Calculated properties

[DFT (r2SCAN)] fluorite-type PtGa2 [Fm-3m]: bulk elastic modulus = 135 GPa